Simulation summary

With PET-MAD-S 1.6 (machine-learned potential), we obtain for BeZnSiGeAs4 (C2) a transverse speed of sound in a polycrystal of 3.174 km/s and an elastic Debye temperature of 380.7 K. Calculations on triclinic KNa₂YBrCl₅ (P1) with HSE06 yield a volume of 29.7 Å³ per atom. With LDA, we obtain for orthorhombic ordered PbTe₀.₅S₀.₅ (Pmmm) a volume of 28.3 Å³ per atom. With PBEsol+DMFT, we obtain for a bromine-for-chlorine substitution (BrCl) in orthorhombic CrFCl₂ (Immm) (1 in 16) a largest lasting moment of a d shell in the paramagnet of 3.023 μB and a largest instantaneous moment of a d shell of 3.166 μB. Calculations on a neutral sulfur self-interstitial (Sᵢ) in monoclinic LaAuS₂ (Pc) (32-atom cell, from the pure elements) with PET-MAD-S 1.6 (machine-learned potential) yield a formation energy of 0.15 eV. With PBEsol, we obtain for Y6BiSb2O6 (Fmmm) (remark: doubtful: it relaxed to a cell whose proportions differ from the given one's by over 8%) a volume of 19.2 Å³ per atom. With LDA, we obtain for monoclinic Sn₂WMo₂S₁₀ (Cm) (remark: doubtful: the gap is so narrow that the bands may be inverted) a hole mass (harmonic mean over directions) of 0.367 m_e. With PET-OMat-S (machine-learned potential), we obtain for a neutral carbon vacancy defect (VC) (next to 6 Nb) in trigonal Nb₅WC₂N₄ (P3m1) (48-atom cell, from the pure elements) a formation energy of 2.12 eV. With optPBE-vdW, we obtain for monoclinic Hg₈Zn₄Se₆Te₃S₃ (Cm) (remark: doubtful: it includes the strain energy of another functional's geometry) a formation energy of -0.26 eV per atom. With N12-SX, we obtain for tetragonal ordered Si₀.₅Ge₀.₅C (P-4m2) a computed band gap of 2.26 eV. Calculations on a neutral Cl vacancy in a sheet of Cu2MoCl6 (36-atom cell, from the pure elements) with WC (remark: doubtful: it includes the strain energy of another functional's geometry) yield a formation energy of 2.14 eV. With HSE06, we obtain for Mg3PtAu2 (P4/mmm) (remark: doubtful: it includes the strain energy of another functional's geometry) a formation energy of -0.71 eV per atom. With PET-MAD-S 1.6 (machine-learned potential), we obtain for trigonal CaMg₅Se₆ (P31m) an elastic Debye temperature of 222.3 K. With r2SCAN, we obtain for the (10-10) facet of rhombohedral AgSb₃ (R-3m) (12.1 Å film) a density of states within about 0.2 eV of the Fermi level of 0.316 states/eV per atom. With LDA, we obtain for HfFeRhAl (F-43m) a computed band gap of 0.00 eV. With r2SCAN, we obtain for Ca2AgO6I (R3) a computed gap between filled and empty levels of 1.697 eV. With rVV10, we obtain for a sheet of W2Mo3S2Se8 (Cm) (1 layer) a formation energy of -0.53 eV per atom. Calculations on a neutral Ag vacancy in AgBGeO4 (I-4) (28-atom cell) with vdW-DF2 yield a computed widest gap near the Fermi level of 2.427 eV and a computed gap between filled and empty levels of 0.000 eV. With PBEsol, we obtain for orthorhombic LaY₄P₅ (Immm) a volume of 22.9 Å³ per atom. With r2SCAN, we obtain for a tin-for-zirconium substitution (SnZr) in reidite (zirconium(IV) silicate) (I4₁/a) (1 in 8) a substitution energy of 6.61 eV. Calculations on a germanium-for-oxygen substitution (GeO) in trigonal HgO (mercury monoxide) (P3₂21) (1 in 12) with HSE06+D3 yield a lattice constant a of 3.685 Å, a lattice constant c of 8.958 Å, a mean distance from the doped site to its 2 nearest neighbours of 2.476 Å and a change in volume per atom of 6.425 %. With HSE12s, we obtain for the (100) surface of BaMgAg (P4/nmm) (4.7 Å film) a work function of 2.26 eV. With MACE-MPA-0 (machine-learned potential), we obtain for orthorhombic Ti₂Al₃ (Fmmm) a volume of 16.0 Å³ per atom. Calculations on the (001) facet of scheelite-type SrZnF₄ (5.8 Å film) with LDA yield an electron affinity of 3.41 eV. With r2SCAN+SOC, we obtain for the (010) facet of monoclinic Mg₂Cd₂ZnS₅ (Cm) (8.0 Å film) (remark: doubtful: it includes the strain energy of another functional's geometry) a surface energy of 0.54 J/m². With PBEsol, we obtain for monoclinic Ca₃MgGe₈O₂₀ (Pm) (remark: doubtful) a hole mass (harmonic mean over directions) of 2.645 m_e. With EAM (force field), we obtain for the (110) facet of tetragonal CoAgCu₄ (P4mm) (3.7 Å film) a surface energy of 1.50 J/m². With r2SCAN+SOC, we obtain for NiAs-type IrSb a density of states within about 0.2 eV of the Fermi level of 0.458 states/eV per atom and a mean Fermi velocity of 7.436 10⁵ m/s. Calculations on orthorhombic Ba₂CdAsP (Ima2) with PBEsol yield an energy of mixing from Ba2CdAs2 and Ba2CdP2 in the Ibam structure of 1.942 meV/atom. Calculations on corundum-type Mg₄Ta₂O₉ (P-3c1) with r2SCAN yield a mean electron effective mass of 1.27 electron masses. With LDA, we obtain for a nitrogen-for-sulfur substitution (NS) in rhombohedral Sc₂GeS (R-3m) (1 in 7) (remark: doubtful: it includes the strain energy of another functional's geometry) a substitution energy of 1.02 eV. With r2SCAN, we obtain for a neutral copper vacancy defect (VCu) (4-fold site) in orthorhombic CaLa₂Cu₄Si₄ (Immm) (33-atom cell) a mean outward shift of the defect site's first shell of neighbours of 0.064 Å and a largest shift of a host atom of 0.113 Å.